Simulation summary

- beta-silicon nitride (P63/m), aluminum atom occupying a silicon lattice site, charge -1, atom: N with 2 Si at 1.69 Å and 1 Al at 1.83 Å, 1.8 Å from the defect: r2SCAN meta-GGA N Bader charge q (ground state) -2.32 e, change in N Bader charge relative to the perfect crystal -0.01 e
- gas-phase ion-pair formation e⁻ + GaMe2(NMe2) → GaMe2⁺ + NMe2⁻ + e⁻: PBE0-D3(BJ)//ωB97X-D3(BJ) (remark: not checked against measurements) Eth (thermochemical, 0 K) 8.78 eV
- solid Mo(C2HF2N)(CO)5 (C2HF2N has SMILES [C-]#[N+]C(F)F), molecular crystal, space group P-1, 2 formula units per primitive cell, hypothetical packing copied from the Cr analogue: rev-vdW-DF2 (remark: this method missed its lab check on differences between like compounds; this functional's sublimation energies depend on the pseudopotentials) electronic energy change on sublimation (no vibrational terms) 89.9 kJ mol⁻¹, enthalpy of sublimation at 298 K 84.1 kJ mol⁻¹, cohesive energy of the crystal relative to unrelaxed molecules 91.3 kJ mol⁻¹, intramolecular energy change on going from the crystal conformation to the relaxed gas-phase conformation -1.3 kJ mol⁻¹
- removal of CF3 from gaseous Sb(CF3)2 to leave Sb(CF3): B2GP-PLYP-D3(BJ)//ωB97X-D3(BJ) (remark: not checked against measurements) bond dissociation energy at 0 K 2.09 eV
- Ga2O3 (amorphous), O atom (bonded to 3 Ga; 3.05 Å from the defect) at an O vacancy holding two H (charge +2; as one H on metal and a hydroxyl; the missing O was bonded to 4 Ga; nearest metals Ga at 1.8 Å, Ga at 2.1 Å, Ga at 2.2 Å, Ga at 2.4 Å and Ga at 3.3 Å): r2SCAN meta-GGA (remark: such values missed their lab check; a learned potential made the glass) ¹⁷O quadrupolar coupling constant C_Q 5.19 MHz, quadrupolar asymmetry parameter ηQ 0.19
- amorphous SiO2 with one OH group per six Si atoms (Si36O75H6 model), one CH4 molecule, at one cell's bottleneck, in a ring of 7 Si and 7 O atoms, centred 2.1 Å from the nearest atom of the undisturbed glass, closest contact H to O 2.04 Å: r2SCAN on r2SCAN+rVV10 geometries (remark: not checked against measurements; the glass is a bond-switching model; counted from a lower form of the glass; a lower path may be missing) permeation activation energy EP (maximum along the most favorable pathway through the glass, measured from the free gas) 1.99 eV, energy barrier for diffusion along the easiest path through the glass (highest point minus lowest-energy site) 2.00 eV
- one Sn atom on a free-standing 1H-TaS2 sheet with an O impurity on one S site of the upper surface: rev-vdW-DF2 (remark: not checked against measurements) through-sheet diffusion barrier from above, starting at the landing site 5.53 eV, through-sheet diffusion barrier from below, starting at the landing site 5.48 eV
- B1-phase AlN with Yb occupying 16.7% of cation sites, stress-free, one quasi-random Al40Yb8N48 cell: DFT (PBEsol) (remark: not checked against measurements) unit-cell dimension a 4.206 Å
- the reaction Ti(N(CH3)2)2Cl2* + Al(C2H5)2* → Ti(N(CH3)2)2Cl* + Al(C2H5)2Cl* on Al-terminated Al3Ti(110): harmonic transition-state theory on rev-vdW-DF2 (remark: this method missed its lab check on barriers) base-10 logarithm of the per-site forward rate constant in s⁻¹ at 200 °C and unit coverages 5.7, base-10 logarithm of the per-site forward rate constant in s⁻¹ at 300 °C and unit coverages 6.9, base-10 logarithm of the per-site forward rate constant in s⁻¹ at 400 °C and unit coverages 7.7, log10(k_rev/s⁻¹) at 300 °C, per site at unit coverages 6.5
- amorphous indium gallium oxide with an atomic In:Ga ratio of 2:1, O atom (bonded to 4 In; 2.84 Å from the defect) at an O vacancy holding one H (charge -1; as H on metal; the missing O was bonded to 2 In and 1 Ga; nearest metals In at 1.8 Å, In at 2.2 Å, Ga at 2.9 Å, Ga at 3.2 Å and Ga at 3.2 Å): LAK on r2SCAN geometries (remark: such values missed their lab check; a learned potential made the glass; it may ionize in a larger cell; metals trap two of the electrons, and in HSE06 such forms are almost never as stable as charge +1) ¹⁷O quadrupolar coupling constant C_Q 1.80 MHz
- vapor-phase oxidative addition (OA) step Pt(CH2CHCH2)2 + Si2H6 → Pt(CH2CHCH2)2(SiH3)2: ωB97X-D3(BJ) activation entropy at 298 K and 1 bar relative to the separated reactants on the singlet surface -172.2 J/(mol K), ZPE(TS) − ΣZPE(isolated reactants) for the singlet path 7.0 kJ mol⁻¹
- zinc blende GaN with Ti on 12.5% of the cation sites and compensating vacancies on 4.17% of the cation sites, stress-free, one quasi-random Ga40Ti6N48 cell: HSE06 on r2SCAN+rVV10 geometries (remark: not checked against measurements) relative energy (wurtzite phase = 0) 43.8 meV per formula unit
- diamond cubic Si (Fd-3m), S on Si's site next to interstitial O, charge +1, spin 1/2, about C1 symmetry, nucleus: Si with 4 Si at 2.35 to 2.36 Å, 5.78 Å from the atom with the most spin: PBEsol on HSE06 geometries spin density integrated over the atom's Voronoi cell 0.017 electrons
- 1T-hafnium disulfide (P-3m1), tantalum atom occupying a hafnium lattice site: r2SCAN+rVV10 with HSE06 band edges + a polaron self-interaction correction (remark: a charge may not be stable; such peaks were too low in GaN; this method missed its lab check on levels) vertical emission energy for radiative hole capture by the 0 state 1.11 eV
- In2O3 (amorphous), O atom (bonded to 3 In; 3.16 Å from the defect) at an O vacancy (charge 0; the missing O was bonded to 3 In; nearest metals In at 1.8 Å, In at 1.8 Å, In at 2.5 Å, In at 3.4 Å and In at 3.7 Å): LAK on r2SCAN geometries (remark: such values missed their lab check; a learned potential made the glass) ¹⁷O quadrupolar coupling constant C_Q 5.27 MHz
- pair of neutral Li and Ir atoms in vacuum, lowest electronic state found, relative to the separate atoms: scalar-relativistic CCSD(T) (remark: not checked against measurements; lacks spin-orbit coupling, which matters here) interatomic potential at 1.3 Å 6.085 eV, interatomic potential at 1.4 Å 3.476 eV, interatomic potential at 1.5 Å 1.744 eV, interatomic potential at 1.6 Å 0.504 eV, interatomic potential at 1.8 Å -1.161 eV, interatomic potential at 2 Å -2.028 eV
- a-HfO2 (6.7 OH/nm²), reaction O-H* + MoO2Cl2 → O-MoO2Cl* + HCl at a full inhibitor layer of (dimethylamino)trimethylsilane (bound by SiMe3(NMe2) + H* → SiC3H9* + C2H7N; 2.5 per nm²), less one molecule per cell,, 1.19 nm² cell, gas at 10 Pa: transition-state theory on HSE06-D3(BJ)//r2SCAN+rVV10 (remark: not checked against measurements; one patch of a glass that a learned potential made; with estimated vibrations) base-10 logarithm of the per-site net rate in s⁻¹ at 250 °C, assuming no competing reactions 4.2, base-10 logarithm of the per-site net rate in s⁻¹ at 400 °C, assuming no competing reactions 4.2, base-10 logarithm of the per-site net rate in s⁻¹ at 550 °C, assuming no competing reactions 4.0
- single zirconium atom on free-standing graphene with a divacancy whose 4 rim atoms alternate N, O, N, ...: HSE06+rVV10 on r2SCAN+rVV10 geometries (remark: not checked against measurements; a trap on the path costs more to leave; assumes that the spin changes freely; leaving the opening costs more) penetration barrier through the sheet from the landing site 2.71 eV
- N-covered Ru(10-15) surface (atomic N adlayer), 1.35 nm² cell: RPBE//rev-vdW-DF2 average formation energy per adsorbate with respect to N2 gas, 0.7 adsorbates/nm² -0.73 eV, average formation energy per adsorbate with respect to N2 gas, 3.0 adsorbates/nm² -0.55 eV, average formation energy per adsorbate with respect to N2 gas, 5.9 adsorbates/nm² -0.37 eV, average formation energy per adsorbate with respect to N2 gas, 8.9 adsorbates/nm² -0.11 eV, average formation energy per adsorbate with respect to N2 gas, 11.8 adsorbates/nm² 0.15 eV
- Ge-alloyed polar Pca2₁ ZrO2 with Ge on 6.25% of cation sites, clamped to the polar phase's (001) plane at +2% biaxial strain, in its own lowest orientation, one quasi-random Zr30Ge2O64 cell: r2SCAN+rVV10 (remark: not checked against measurements) energy above the polar Pca2_1 film -11.0 meV per formula unit
- short-circuited RuO2(100)/HfO2(001)/RuO2(100) capacitor with a polar Pca2_1 film and O-terminated electrodes, 8 cation planes thick, rutile RuO2 strained to fit the film, abrupt single-domain model, polarization counted from cubic fluorite: r2SCAN+rVV10 (remark: not checked against measurements; an electrode reconstructed; sensitive to spin) mid-film electric displacement 34.3 μC/cm²
- gaseous B2H6, name: diborane: B2GP-PLYP-D3(BJ)//ωB97X-D3(BJ) (remark: not checked against measurements; the ion is at best metastable) adiabatic EA (anion rearranges during geometry optimization) -0.20 eV, VDE of the rearranged anion 2.78 eV
- brookite TiO2(100) (Pbca, free-standing slab, 5 cation layers), indexed on a 9.2 × 5.4 × 5.1 Å cell, bare: LDA on r2SCAN+rVV10 geometries (remark: not checked against measurements; these methods wrongly put other TiO2 phases below rutile) formation energy from the bulk rutile polymorph (P42/mnm) 397.8 meV per cation, total energy of the uncleaved crystal relative to that of bulk rutile (space group P42/mnm) -31.7 meV per cation
- AgMo6Te6 (C2/m), r2SCAN structure, axes b < c < a: HSE06 + Boltzmann transport with a constant mean free path (remark: the same calculation in r2SCAN missed its lab check; without dispersion, so weakly bound layers or chains may lie too far apart; the mean Hall coefficient's sign depends on the scattering that is assumed; so anisotropic that a polycrystal's value can lie far from the mean) 295 K ordinary Hall coeff. (low field, avg. over directions, − for electrons, + for holes) 12.2 ×10⁻¹⁰ m³/C